Calculated properties

* Ta5Cr2 [R-3m], +1.5% biaxial strain in (0001), no Poisson relaxation: r²SCAN average nearest-neighbor distance 2.635 Å, d_min(Ta–first shell) 2.604 Å, longest Ta–neighbour distance in the first coordination sphere 3.237 Å
* Sr2Pt3LiSn4 [P-4m2], on the lattice of Sr2Pt3CuSn4: r²SCAN average nearest-neighbor distance 2.829 Å, average nearest-neighbor distance at the 4-coordinate Li site 2.683 Å
* CoCuO4 [I41md], on the lattice of IrCuO4: GGA-PBEsol average nearest-neighbor distance 1.883 Å, average nearest-neighbor distance at the 6-coordinate Co site 1.894 Å
* VWMoMn [P4_2/mmc], +1% strain along [001], no Poisson relaxation: r²SCAN average nearest-neighbor distance 2.631 Å, d_min(Mn–first shell) 2.631 Å, longest Mn–neighbour distance in the first coordination sphere 2.631 Å
* Hg3Bi2S2Cl8 [C2/m], +1.6% biaxial strain in (100), no Poisson relaxation: r2SCAN+D3(BJ) average nearest-neighbor distance 2.594 Å, d_min(Hg–first shell) 2.403 Å, longest Hg–neighbour distance in the first coordination sphere 2.422 Å
* Ti3Ru2Mg3 [P-62m], at the lattice parameters of Ti3Ru2In3: r²SCAN average nearest-neighbor distance 2.731 Å, average nearest-neighbor distance at the 12-coordinate Mg site 3.001 Å
* Mg2GdPt9 [R-3m], at the lattice parameters of Mg2GdNi9: GGA-PBEsol average nearest-neighbor distance 2.455 Å, mean distance between the Pt site and its first-shell neighbors 2.409 Å
* Y5S6 [C2/m], +2.25% shear, axes [010] and [001]: r²SCAN average nearest-neighbor distance 2.730 Å, d_min(Y–first shell) 2.719 Å, longest Y–neighbour distance in the first coordination sphere 2.785 Å